Relaxed structures from a DFT study of Cd on Zn's site at the Te core of the 30° Shockley partial in ZnTe (F-43m)

They can include metastable forms and reference structures, such as a clean host or a free molecule. Learned potentials proposed many of the starting structures, and made any amorphous part.

Carriers that the clean core traps (288 Te and 288 Zn atoms, charge +1, net moment 1 μB), relaxed in r2SCAN:
576
Lattice="23.1802 -21.2111 1.0321 21.8721 21.2111 -1.1864 0 0 17.2967" pbc="T T T"
Te 11.877 10.113 -0.563
Zn 14.385 10.989 -0.451
Zn 29.389 11.064 -0.527
Te 29.387 13.688 -0.488
Te 16.929 6.588 -0.389
Zn 26.927 7.525 -0.41
Te 19.41 10.126 -0.38
Te 26.907 10.158 -0.43
Zn 21.907 11.017 -0.375
Te 14.414 13.658 -0.443
Te 21.921 13.665 -0.351
Zn 16.927 14.532 -0.365
Zn 24.418 14.563 -0.382
Zn 24.518 3.979 -0.264
Te 24.453 6.618 -0.347
Zn 19.425 7.474 -0.35
Te 24.459 17.207 -0.306
Zn 19.506 18.091 -0.261
Te 27.238 -0.455 -0.055
Zn 22.232 0.439 -0.073
Zn 29.668 0.504 -0.072
Zn 14.73 0.366 -0.041
Zn 19.901 -3.096 0.102
Te 17.426 -3.983 0.161
Zn 27.43 -3.107 0.151
Te 15.008 -7.516 0.35
Te 30.056 -7.493 0.288
Te 32.582 -3.916 0.28
Zn 12.465 -3.101 0.348
Zn 32.565 -6.611 0.376
Zn 10.011 -6.646 0.583
Te 9.996 -4.035 0.641
Te 40.166 -4.019 0.744
Zn 35.121 -3.141 0.65
Zn 5.086 -3.097 0.819
Te 35.362 -0.451 0.946
Te 42.828 -0.461 0.912
Te 5.185 -0.446 0.963
Zn 2.734 0.464 1.041
Zn 40.366 0.452 0.961
Te 40.554 3.096 1.178
Zn 5.512 3.978 1.287
Zn 35.691 4.1 1.33
Te 35.677 6.709 1.403
Zn 33.169 0.732 1.542
Zn 8.104 7.471 1.484
Te 10.692 2.987 1.572
Te 33.182 3.29 1.597
Zn 30.653 7.583 1.61
Te 30.65 10.201 1.62
Zn 13.178 3.913 1.718
Te 13.155 6.58 1.674
Te 28.193 6.648 1.747
Te 15.65 10.122 1.722
Zn 25.653 11.039 1.74
Zn 28.151 14.575 1.69
Zn 28.226 4.018 1.823
Te 20.699 6.607 1.822
Zn 15.656 7.46 1.759
Zn 23.186 7.497 1.812
Te 23.164 10.141 1.785
Zn 18.153 11.002 1.778
Te 18.175 13.659 1.798
Te 25.658 13.678 1.769
Zn 20.68 14.548 1.817
Te 18.284 3.073 1.877
Te 25.782 3.085 1.908
Zn 20.767 3.96 1.903
Te 20.733 17.2 1.892
Zn 23.24 18.106 1.871
Zn 11.173 0.339 2.008
Te 16.037 -0.471 2.135
Te 23.501 -0.453 2.106
Te 30.968 -0.441 2.118
Zn 18.494 0.433 2.085
Zn 25.964 0.448 2.087
Te 26.155 -18.102 2.287
Zn 21.189 -17.209 2.312
Te 21.172 -3.977 2.273
Te 28.733 -3.971 2.34
Zn 16.168 -3.106 2.325
Zn 23.656 -3.098 2.264
Te 21.252 -14.565 2.39
Te 28.754 -14.576 2.409
Zn 23.759 -13.68 2.376
Te 23.776 -11.029 2.397
Zn 26.282 -10.157 2.419
Zn 18.784 -10.139 2.43
Te 18.751 -7.501 2.407
Te 26.27 -7.499 2.382
Zn 21.24 -6.621 2.361
Zn 28.775 -6.64 2.436
Zn 31.24 -3.12 2.39
Zn 16.309 -13.645 2.476
Te 31.301 -11.067 2.508
Te 16.289 -11.019 2.51
Zn 13.756 -6.654 2.527
Te 13.715 -4.033 2.477
Zn 33.808 -10.193 2.612
Te 33.823 -7.51 2.561
Zn 11.28 -10.152 2.674
Te 11.268 -7.534 2.715
Zn 36.343 -6.673 2.746
Te 36.395 -3.999 2.815
Zn 8.799 -3.11 2.842
Zn 38.932 -3.13 2.911
Te 6.303 -4.003 2.955
Te 8.858 -0.48 3.046
Te 39.095 -0.466 3.106
Zn 6.435 0.492 3.12
Zn 36.666 0.506 3.131
Zn 44.084 0.454 3.089
Te 1.497 -0.449 3.196
Zn 39.356 4.016 3.355
Te 6.778 3.114 3.452
Te 36.85 3.126 3.465
Zn 9.359 3.941 3.636
Zn 34.428 7.579 3.587
Te 9.352 6.601 3.672
Zn 31.886 4.13 3.779
Te 31.924 6.732 3.756
Zn 11.874 7.446 3.816
Te 11.882 10.125 3.764
Zn 29.389 11.065 3.796
Te 29.389 13.69 3.836
Te 14.511 3.058 3.932
Te 16.934 6.599 3.939
Zn 26.927 7.525 3.913
Te 19.413 10.132 3.944
Te 26.907 10.159 3.894
Zn 14.389 10.994 3.876
Zn 21.909 11.02 3.949
Te 14.416 13.662 3.883
Zn 24.421 14.566 3.942
Te 29.489 3.123 3.991
Zn 17.001 3.948 4.02
Te 24.452 6.618 3.976
Zn 19.43 7.481 3.977
Te 21.923 13.668 3.973
Zn 16.929 14.534 3.961
Te 24.465 17.211 4.017
Te 22.046 3.079 4.082
Zn 24.516 3.978 4.059
Zn 19.506 18.091 4.064
Te 12.37 -0.504 4.327
Te 19.765 -0.454 4.263
Te 27.238 -0.454 4.271
Zn 14.804 0.439 4.289
Zn 22.231 0.439 4.25
Zn 29.669 0.504 4.253
Te 24.937 -3.976 4.443
Zn 19.905 -3.096 4.427
Te 22.409 -18.109 4.465
Zn 24.926 -17.213 4.457
Te 24.999 -14.563 4.535
Te 22.501 -7.5 4.528
Zn 24.998 -6.628 4.533
Te 17.431 -3.988 4.489
Zn 27.43 -3.106 4.475
Te 17.522 -14.559 4.623
Zn 20.023 -13.671 4.56
Zn 27.518 -13.695 4.574
Te 20.026 -11.028 4.587
Te 27.539 -11.035 4.588
Zn 22.525 -10.148 4.558
Te 30.058 -7.503 4.614
Zn 17.493 -6.625 4.572
Te 32.581 -3.918 4.603
Zn 12.457 -3.121 4.63
Zn 30.056 -10.181 4.665
Zn 15.038 -10.148 4.686
Te 15.011 -7.522 4.68
Zn 32.564 -6.614 4.699
Te 12.538 -11.014 4.819
Zn 10.02 -6.665 4.899
Te 10.007 -4.048 4.965
Zn 35.121 -3.142 4.974
Te 40.167 -4.018 5.069
Zn 5.094 -3.094 5.137
Te 42.823 -0.461 5.235
Te 35.363 -0.451 5.27
Te 5.223 -0.444 5.286
Zn 10.078 0.357 5.348
Zn 40.362 0.453 5.285
Zn 2.76 0.461 5.368
Te 40.552 3.096 5.502
Zn 5.53 3.973 5.625
Zn 35.692 4.099 5.655
Te 35.678 6.708 5.727
Te 10.586 2.986 5.803
Zn 8.115 7.452 5.846
Zn 33.17 0.732 5.866
Te 33.182 3.29 5.922
Zn 30.653 7.585 5.934
Te 30.65 10.203 5.944
Zn 13.142 3.835 6.043
Te 13.128 6.529 5.998
Te 15.641 10.104 6.047
Zn 28.144 14.566 6.016
Zn 28.225 4.019 6.147
Te 20.702 6.607 6.146
Te 28.192 6.649 6.071
Zn 15.631 7.435 6.085
Zn 23.188 7.496 6.136
Te 23.163 10.14 6.109
Zn 18.145 10.993 6.103
Zn 25.651 11.034 6.064
Te 18.173 13.652 6.122
Te 25.653 13.672 6.093
Zn 20.678 14.544 6.141
Te 18.291 3.073 6.207
Te 25.781 3.086 6.231
Zn 20.772 3.961 6.23
Te 20.733 17.197 6.215
Zn 23.241 18.104 6.195
Te 23.499 -0.453 6.431
Te 30.969 -0.441 6.442
Zn 18.503 0.433 6.41
Zn 25.963 0.448 6.412
Te 16.046 -0.467 6.462
Te 26.168 -18.103 6.612
Zn 21.186 -17.209 6.636
Te 21.173 -3.977 6.599
Zn 16.157 -3.109 6.641
Zn 23.657 -3.098 6.589
Te 21.251 -14.565 6.713
Te 28.761 -14.581 6.743
Zn 23.757 -13.678 6.698
Te 23.775 -11.028 6.72
Zn 26.28 -10.156 6.741
Te 18.751 -7.501 6.734
Te 26.27 -7.499 6.705
Zn 21.241 -6.622 6.686
Te 28.733 -3.97 6.663
Zn 31.241 -3.12 6.713
Zn 16.31 -13.647 6.801
Te 31.304 -11.079 6.846
Te 16.291 -11.021 6.837
Zn 18.785 -10.139 6.756
Zn 13.752 -6.636 6.844
Zn 28.774 -6.638 6.756
Te 13.698 -4.014 6.797
Zn 33.806 -10.191 6.94
Te 33.822 -7.508 6.887
Zn 11.279 -10.146 7
Te 11.266 -7.526 7.046
Zn 36.342 -6.672 7.07
Te 36.394 -3.998 7.139
Zn 8.776 -3.118 7.138
Zn 38.931 -3.13 7.235
Te 6.288 -4.016 7.28
Te 8.901 -0.544 7.448
Te 39.094 -0.466 7.43
Zn 44.082 0.455 7.407
Te 1.495 -0.451 7.51
Zn 6.486 0.419 7.48
Zn 36.665 0.506 7.456
Zn 39.356 4.016 7.68
Te 6.771 3.064 7.793
Te 36.85 3.126 7.79
Zn 34.428 7.579 7.911
Zn 9.358 3.803 7.99
Te 9.365 6.513 8.016
Zn 31.885 4.13 8.103
Te 31.924 6.733 8.08
Zn 11.865 7.432 8.136
Te 11.877 10.113 8.085
Zn 29.388 11.061 8.121
Zn 26.926 7.524 8.238
Te 26.906 10.157 8.219
Zn 14.385 10.989 8.198
Te 14.414 13.658 8.205
Te 29.385 13.685 8.161
Te 14.484 3.024 8.259
Te 29.489 3.123 8.315
Zn 16.972 3.93 8.337
Te 16.927 6.587 8.26
Te 24.452 6.618 8.301
Zn 19.424 7.473 8.299
Te 19.41 10.126 8.268
Zn 21.907 11.016 8.273
Te 21.921 13.665 8.297
Zn 16.927 14.532 8.283
Zn 24.418 14.562 8.267
Te 24.46 17.207 8.342
Te 22.048 3.079 8.408
Zn 24.517 3.978 8.384
Zn 19.505 18.091 8.387
Te 12.297 -0.563 8.562
Te 19.762 -0.454 8.591
Te 27.239 -0.455 8.594
Zn 14.717 0.374 8.593
Zn 22.23 0.439 8.576
Zn 29.669 0.504 8.577
Te 22.408 -18.109 8.787
Zn 24.925 -17.212 8.776
Te 17.425 -3.983 8.811
Te 24.938 -3.977 8.767
Zn 19.901 -3.097 8.75
Zn 27.431 -3.107 8.8
Te 17.523 -14.56 8.949
Te 24.996 -14.562 8.856
Zn 20.024 -13.672 8.885
Zn 27.511 -13.689 8.894
Te 20.027 -11.029 8.912
Te 27.537 -11.029 8.91
Zn 22.526 -10.149 8.883
Te 22.503 -7.501 8.852
Te 30.056 -7.494 8.937
Zn 17.49 -6.621 8.897
Zn 24.999 -6.63 8.857
Te 32.582 -3.916 8.928
Zn 30.051 -10.167 8.984
Zn 15.037 -10.143 9.008
Te 15.007 -7.516 8.999
Zn 32.565 -6.611 9.024
Zn 12.459 -3.113 8.995
Te 12.539 -11.013 9.142
Zn 10.009 -6.652 9.231
Te 9.991 -4.04 9.293
Zn 35.121 -3.141 9.299
Te 40.166 -4.019 9.392
Zn 5.088 -3.1 9.469
Te 35.362 -0.451 9.594
Te 42.826 -0.461 9.557
Te 5.188 -0.449 9.613
Zn 40.364 0.453 9.608
Zn 2.734 0.465 9.687
Te 40.554 3.096 9.826
Zn 5.514 3.978 9.939
Zn 35.691 4.1 9.979
Te 35.677 6.709 10.052
Zn 8.105 7.47 10.135
Zn 33.169 0.732 10.19
Te 10.692 2.987 10.225
Te 33.181 3.29 10.246
Te 13.154 6.58 10.323
Zn 30.653 7.583 10.258
Te 30.65 10.201 10.268
Zn 28.15 14.573 10.339
Zn 13.177 3.914 10.373
Te 28.192 6.648 10.395
Zn 15.656 7.46 10.408
Te 15.65 10.122 10.371
Te 23.163 10.14 10.433
Zn 18.153 11.002 10.426
Zn 25.652 11.037 10.389
Te 18.175 13.658 10.446
Te 25.657 13.677 10.418
Te 18.281 3.072 10.526
Zn 28.226 4.018 10.471
Te 20.698 6.605 10.47
Zn 23.185 7.496 10.46
Zn 20.679 14.548 10.465
Te 20.732 17.199 10.539
Zn 23.238 18.106 10.519
Te 25.782 3.085 10.556
Zn 20.765 3.958 10.552
Zn 11.172 0.344 10.685
Zn 18.481 0.431 10.73
Zn 25.964 0.448 10.735
Te 16.018 -0.47 10.777
Te 23.501 -0.453 10.754
Te 30.968 -0.441 10.767
Te 26.157 -18.102 10.935
Te 21.172 -3.977 10.922
Zn 23.656 -3.099 10.912
Zn 21.188 -17.209 10.96
Te 21.252 -14.565 11.038
Zn 23.759 -13.68 11.024
Te 23.776 -11.029 11.045
Te 26.27 -7.5 11.03
Zn 21.24 -6.622 11.009
Te 28.733 -3.971 10.988
Zn 16.164 -3.106 10.972
Zn 31.241 -3.12 11.038
Te 28.755 -14.576 11.057
Zn 16.309 -13.646 11.124
Zn 26.282 -10.157 11.067
Zn 18.784 -10.139 11.079
Te 18.751 -7.501 11.055
Zn 28.775 -6.64 11.085
Te 13.71 -4.032 11.127
Te 31.301 -11.068 11.157
Te 16.289 -11.019 11.159
Te 33.823 -7.51 11.21
Zn 13.753 -6.654 11.175
Zn 11.279 -10.151 11.324
Zn 33.808 -10.193 11.261
Te 11.265 -7.532 11.366
Zn 36.343 -6.673 11.394
Te 36.394 -3.999 11.463
Zn 8.795 -3.111 11.497
Te 6.3 -4.005 11.605
Zn 38.931 -3.131 11.559
Te 8.851 -0.481 11.696
Zn 44.079 0.455 11.734
Te 39.095 -0.466 11.754
Te 1.491 -0.449 11.838
Zn 6.429 0.493 11.775
Zn 36.666 0.505 11.78
Zn 39.356 4.016 12.003
Te 6.777 3.114 12.104
Te 36.85 3.126 12.113
Zn 34.427 7.579 12.236
Zn 9.36 3.938 12.293
Te 9.352 6.599 12.322
Zn 31.886 4.13 12.427
Te 31.924 6.732 12.405
Te 11.882 10.125 12.413
Zn 29.389 11.065 12.445
Zn 11.874 7.446 12.466
Te 26.907 10.159 12.542
Zn 14.389 10.994 12.524
Te 14.416 13.662 12.531
Te 29.389 13.69 12.485
Te 14.51 3.058 12.583
Te 29.489 3.123 12.639
Te 16.934 6.599 12.588
Te 24.452 6.618 12.624
Zn 19.43 7.48 12.626
Zn 26.927 7.525 12.562
Te 19.412 10.131 12.593
Zn 21.908 11.019 12.598
Te 21.921 13.667 12.621
Zn 16.929 14.533 12.609
Zn 24.418 14.565 12.591
Te 22.046 3.079 12.73
Zn 17.001 3.947 12.671
Zn 24.515 3.978 12.707
Te 24.46 17.209 12.665
Zn 19.505 18.091 12.712
Te 19.76 -0.454 12.906
Te 27.238 -0.454 12.919
Zn 14.799 0.438 12.943
Zn 22.228 0.439 12.895
Zn 29.669 0.504 12.902
Te 12.361 -0.498 12.99
Te 22.408 -18.109 13.113
Zn 24.925 -17.212 13.106
Te 17.429 -3.987 13.135
Te 24.937 -3.976 13.091
Zn 19.903 -3.096 13.074
Zn 27.43 -3.106 13.123
Te 24.999 -14.562 13.182
Zn 20.023 -13.671 13.208
Zn 27.518 -13.695 13.222
Te 20.026 -11.028 13.236
Te 27.539 -11.034 13.236
Zn 22.525 -10.148 13.206
Te 22.502 -7.5 13.176
Zn 17.492 -6.625 13.219
Zn 24.998 -6.628 13.181
Te 17.522 -14.559 13.272
Zn 30.056 -10.181 13.314
Zn 15.038 -10.148 13.334
Te 15.011 -7.522 13.328
Te 30.058 -7.503 13.263
Zn 32.564 -6.614 13.348
Te 32.582 -3.918 13.252
Zn 12.453 -3.117 13.281
Te 12.538 -11.013 13.468
Zn 10.018 -6.658 13.551
Te 10.002 -4.042 13.621
Zn 35.122 -3.142 13.623
Te 40.166 -4.018 13.717
Zn 5.088 -3.096 13.787
Te 35.363 -0.452 13.919
Te 42.823 -0.461 13.883
Te 5.202 -0.446 13.927
Zn 40.362 0.453 13.933
Zn 10.053 0.341 14.02
Zn 2.746 0.462 14.012
Te 40.552 3.096 14.15
Zn 5.528 3.974 14.276
Zn 35.692 4.099 14.303
Te 35.678 6.708 14.375
Zn 33.17 0.731 14.515
Te 10.585 2.979 14.455
Zn 8.114 7.452 14.495
Te 33.182 3.289 14.57
Te 13.127 6.527 14.647
Zn 30.653 7.585 14.582
Te 30.65 10.203 14.592
Zn 13.139 3.831 14.696
Te 28.192 6.649 14.72
Zn 15.629 7.434 14.734
Te 15.641 10.104 14.695
Zn 25.651 11.034 14.713
Te 25.652 13.672 14.741
Zn 28.142 14.568 14.665
Zn 28.225 4.019 14.795
Te 20.702 6.607 14.795
Zn 23.188 7.496 14.785
Te 23.163 10.139 14.757
Zn 18.145 10.992 14.751
Te 18.172 13.652 14.77
Zn 20.677 14.544 14.789
Zn 23.239 18.105 14.844
Te 18.292 3.073 14.855
Te 25.781 3.086 14.879
Zn 20.773 3.961 14.879
Te 20.732 17.197 14.864
Te 16.051 -0.465 15.11
Te 23.497 -0.452 15.076
Te 30.969 -0.441 15.09
Zn 18.505 0.433 15.056
Zn 25.962 0.448 15.059
Te 21.172 -3.976 15.246
Zn 23.656 -3.098 15.237
Te 26.165 -18.103 15.261
Zn 21.186 -17.208 15.284
Zn 23.757 -13.678 15.346
Zn 21.24 -6.621 15.334
Te 28.733 -3.969 15.311
Zn 16.157 -3.107 15.288
Te 21.251 -14.564 15.361
Te 28.76 -14.58 15.391
Zn 16.31 -13.647 15.449
Te 23.775 -11.028 15.368
Zn 26.28 -10.156 15.389
Zn 18.785 -10.138 15.404
Te 18.751 -7.5 15.381
Te 26.27 -7.498 15.353
Zn 28.774 -6.638 15.404
Te 13.699 -4.014 15.444
Zn 31.241 -3.12 15.362
Te 31.304 -11.078 15.494
Te 16.291 -11.021 15.484
Te 33.822 -7.508 15.535
Zn 13.751 -6.635 15.492
Zn 33.806 -10.19 15.588
Zn 11.279 -10.144 15.648
Te 11.266 -7.525 15.694
Zn 36.342 -6.672 15.719
Te 36.394 -3.998 15.788
Zn 8.766 -3.097 15.794
Te 6.285 -4.016 15.929
Zn 38.931 -3.13 15.883
Te 8.882 -0.53 16.132
Te 39.096 -0.466 16.08
Zn 6.476 0.409 16.108
Zn 36.666 0.505 16.105
Zn 44.08 0.454 16.056
Te 1.492 -0.45 16.16
Zn 39.356 4.016 16.328
Te 6.765 3.06 16.44
Te 36.85 3.126 16.438
Zn 9.351 3.798 16.635
Zn 34.428 7.579 16.559
Te 9.363 6.512 16.664
Te 31.924 6.733 16.728
Zn 31.885 4.13 16.751
Zn 11.862 7.431 16.784
Te 14.488 3.021 16.907
Te 29.489 3.123 16.963
Zn 16.973 3.931 16.985
Te 22.049 3.079 17.056
Te 12.32 -0.557 17.193
Te 19.765 -0.453 17.238
Te 22.406 -18.109 17.435
Zn 24.923 -17.212 17.424
Te 24.937 -3.976 17.415
Te 24.995 -14.562 17.505
Zn 20.024 -13.671 17.533
Zn 27.51 -13.688 17.543
Zn 22.526 -10.148 17.531
Te 22.502 -7.5 17.5
Zn 17.49 -6.621 17.544
Zn 24.999 -6.629 17.505
Te 17.523 -14.56 17.597
Te 20.027 -11.029 17.56
Te 27.537 -11.029 17.558
Zn 30.05 -10.166 17.632
Zn 15.037 -10.143 17.656
Te 12.539 -11.014 17.789
